Calculated properties

r2SCAN+rVV10 gives substitutional Ni on the Ir site (Ni_Ir) in H6IrNaPb (F-43m, cubic) (on 1 of 4 sublattice sites) a ΔE_sub of 2.58 eV.

r2SCAN+SOC predicts that substitutional Ti on the Zr site (Ti_Zr) in Cu2GaZr (P63/mmc, hexagonal) (on 1 of 8 sublattice sites) has a ΔE_sub of 0.63 eV.

LAK gives substitutional Pb on the Ag site (Pb_Ag) in AgGa2LiS4 (I-4, tetragonal) (on 1 of 4 sublattice sites) (remark: doubtful: it includes the strain energy of another functional's geometry) a ΔE_sub of 2.21 eV.

r2SCAN predicts that substitutional Ir on the Cu site (Ir_Cu) in B2 CuPd (on 1 of 16 sublattice sites) has a ΔE_sub of 1.39 eV.

SG4 predicts that substitutional Ga on the Sn site (Ga_Sn) in NiAs-type CuSn (P63/mmc, hexagonal) (on 1 of 16 sublattice sites) has a ΔE_sub of 0.22 eV.

optB88-vdW predicts that substitutional Ta on the Mo site (Ta_Mo) (site 2 of 2) in AlCMo2 (R3m, rhombohedral) (on 1 of 14 sublattice sites) (remark: doubtful: it includes the strain energy of another functional's geometry) has a ΔE_sub of -0.85 eV.

PET-OMat-S (machine-learned potential) predicts that substitutional Hg on the In site (Hg_In) in Ca5In2 (C2/c, monoclinic) (on 1 of 8 sublattice sites) has a ΔE_sub of 0.12 eV.

PET-MAD-S 1.6 (machine-learned potential) gives substitutional I on the Te site (I_Te) (site 1 of 2) in AsSc4Te3 (I4/mmm, tetragonal) (on 1 of 12 sublattice sites) a ΔE_sub of 0.99 eV.

r2SCAN predicts that substitutional W on the Cu site (W_Cu) in wurtzite-stannite Cu2MgS4Si (on 1 of 8 sublattice sites) has a ΔE_sub of 4.92 eV.

rVV10 gives Al substituting for Co in Sc4IrCo2 (R-3m) (1 in 8) (remark: doubtful: it includes the strain energy of another functional's geometry) a ΔE_sub of -0.05 eV.

PBEsol predicts that substitutional As on the Ti site (As_Ti) in Rh3Ti (Pm-3m, cubic) (on 1 of 8 sublattice sites) has a ΔE_sub of 1.83 eV.

r2SCAN predicts that V substituting for Nb in Nb6RhAu (Pm-3) (1 in 24) has a ΔE_sub of 0.23 eV.

PBEsol gives substitutional Si on the Ru site (Si_Ru) in L12 NbRu3 (Pm-3m, cubic) (on 1 of 24 sublattice sites) (remark: doubtful) a ΔE_sub of -1.44 eV.

r2SCAN predicts that substitutional S on the Se site (S_Se) (site 7 of 8) in ordered Hf0.5Zr0.5SnSe4 (P3m1, trigonal) (on 1 of 32 sublattice sites) (remark: doubtful: it includes the strain energy of another functional's geometry) has a ΔE_sub of -0.38 eV.

WC predicts that substitutional Ca on the Mg site (Ca_Mg) in MgO6W2 (Pmn21, orthorhombic) (on 1 of 4 sublattice sites) (remark: doubtful: it includes the strain energy of another functional's geometry) has a ΔE_sub of -1.81 eV.

SCAN+rVV10 gives substitutional Ru on the Cd site (Ru_Cd) in stannite CdCu2GeSe4 (on 1 of 4 sublattice sites) (remark: doubtful: it includes the strain energy of another functional's geometry) a ΔE_sub of 2.35 eV.